{"compound": "non-crystalline SiO2 carrying 4.1 Si-CH3 moieties per nm²", "system": "etch step (*O)3Si(CH3) + HF(g) + NH3(g) → (*O)2SiF(CH3) + *OH + NH3(g) (HF breaking the Si-O back bond, with NH3 as the proton's relay), four-coordinate Si site, Si-O = 1.61/1.64/1.66 Å and Si-C = 1.84 Å in the initial state, 1.66 Å bond dissociates, 1.45 nm² periodic cell", "method": "HSE06-D3(BJ)//r²SCAN+rVV10 with a ωB97M-V cluster correction", "remark": "r2SCAN+rVV10 missed its lab check on barriers; may include the release of crowding strain; one patch of a glass that a learned potential made; one site of one small amorphous model", "activation barrier (from the adsorbed state) [eV]": 0.46, "transition-state energy (relative to the separated reactants) [eV]": -0.66, "reverse barrier (from the adsorbed products) [eV]": 1.59}